Calculated properties

- ZrTi2Te6 in P-31m, Mo substituting for Ti, 1 in 6: DFT (LDA) (remark: doubtful: it includes the strain energy of another functional's geometry) substitutional energy 2.1 eV
- HfZr5In6 in Immm, Sc substituting for Zr (site 3 of 3), 1 in 15: DFT-PBEsol substitutional energy -0.1 eV
- TiMo$_6$Al in No. 200, Ge-for-Al substitution (Ge$_\text{Al}$), substituted fraction x = 1/4: MACE-MPA-0 (machine-learned potential) substitutional energy 0.2 eV
- Sn$_2$GeSi$_9$ in No. 25, P-for-Si substitution (P$_\text{Si}$) (site 4 of 9), substituted fraction x = 1/36: DFT-PBEsol (remark: doubtful) substitutional energy 0.0 eV